amorphous SiO$_2$ with 4.1 OH/nm², inhibitor layer of methoxytrimethylsilane (bound by SiMe3(OMe) + H* → SiC3H9* + CH4O), 1.45 nm² cell, 0.7 molecules per nm²
functional: r2SCAN+rVV10
remark: one patch of a glass that a learned potential made; the slab has a lower form; this layer may not form
mean Si–O bond distance between adsorbate and surface: 1.65 angstrom
mean Bader charge of the largest adsorbed fragment of a molecule: 0.89 e
change in the cell's dipole moment from the uninhibited surface (positive if its positive end points outward): 0.07 e Å

InGaZnO$_4$ (amorphous, low density, 5.53 g/cm³), O atom (bonded to 1 Ga and 2 Zn; 2.78 Å from the defect) at an O vacancy (charge 0; the missing O was bonded to 1 In and 2 Ga; nearest metals Ga at 1.5 Å, In at 1.7 Å, Ga at 2.5 Å, Zn at 3.3 Å and In at 3.4 Å)
functional: HSE06 on r2SCAN geometries
remark: such values missed their lab check; a learned potential made the glass
C_Q(¹⁷O): 5.38 MHz

CH2 adsorbed on amorphous HfO2 with 6.7 OH per nm², coverage 0.84 per nm², intact
functional: HSE06-D3//r2SCAN+rVV10
remark: not checked against measurements; one small patch, and a learned potential made the glass; at best metastable, as a reacted form is lower in r2SCAN+rVV10; a bond of the surface opens
adsorption energy E$_{ads}$ (negative = exothermic): -2.64 eV

bare Ru(0001), surface Ru atom (bonded to H and 9 Ru, and to C of the adsorbate; level with the adsorbate-free surface's top heavy atom; one of 2 alike) beside reacted HfCp2Cl2 (split into C10H10ClHf (on Ru) and Cl (on Ru)), coverage 0.99 per nm²
functional: RPBE ΔSCF on r2SCAN+rVV10 geometries
remark: its lab check passed, but had no case like this; other products may be lower
Ru 3d5/2 binding energy (referenced to the Fermi level, calibrated to one measured line): 279.76 eV
Ru 3d5/2 binding energy shift relative to the substrate peak: -0.24 eV

Co$_2$Si$_2$Zr (space group I4/mmm), r2SCAN structure
functional: HSE
ballistic conductance per unit area across the (001) plane: 0.695 ×10¹⁵ S/m²
ballistic conductance per unit area across the (100) plane: 0.463 ×10¹⁵ S/m²
ballistic conductance per unit area across the (110) plane: 0.442 ×10¹⁵ S/m²
ballistic conductance per unit area across the (101) plane: 0.498 ×10¹⁵ S/m²
ballistic conductance per unit area across the (111) plane: 0.472 ×10¹⁵ S/m²

C–N bond scission in CN* to give C* and N* on Mo(110) at a precoverage of 10.7 O/nm², 1.12 nm² cell
functional: rev-vdW-DF2
remark: this method missed its lab check on clean surfaces' barriers; the layer has a lower arrangement that the search missed; the barrier may be far too high, as the path may not begin at the reactant's lowest pose; the surface itself rearranges; the layer rearranges into a higher form than its reference, and a lower one may exist
barrier height from the adsorbed reactant to the transition state: 1.39 eV
coverage-induced shift of the transition-state energy from its clean-surface value, both relative to the gas phase: 0.74 eV